Simulation summary

clean (110) surface of molybdenum, surface Mo atom (bonded to 10 Mo, and to 2 O and Ru of the adsorbate; level with the adsorbate-free surface's top heavy atom) beside intact adsorbed Ru(acac)3, 0.65 nm⁻² coverage by r2SCAN on r2SCAN+rVV10 geometries (remark: partly dissociated, with a bond stretched by over 18%; at best metastable, as a reacted form is lower) → Q_Bader of Mo (ground state) 0.55 e, Bader charge of Mo with the core hole (hole charge included) 0.09 e